DFT results

crystal & system & method & remark & quadrupole coupling C_Q of ¹⁷O [MHz] & field-gradient asymmetry η \\
\hline
low-density non-crystalline InGaZnO₄ (mass density 5.24 g/cm³) & O atom (neighbours Ga at 1.81 Å (which has 2 O), Zn at 1.95 Å (4 O), Zn at 1.96 Å (4 O); 2.84 Å from the defect) at an O vacancy holding one H (charge -1; as H on metal; the missing O was bonded to 2 Ga and 1 Zn; nearest metals Ga at 1.7 Å, Ga at 1.8 Å, Zn at 3.1 Å, Zn at 3.3 Å and In at 3.4 Å) & HSE06 on r2SCAN geometries & such values missed their lab check; a learned potential made the glass; metals trap two of the electrons, and in HSE06 such forms are almost never as stable as charge +1 & -4.39 & 0.65 \\